Computed values

BeHgS2 [Pna21], (100) surface, 9.6 Å film; PBEsol; calculated smallest direct gap 1.804 eV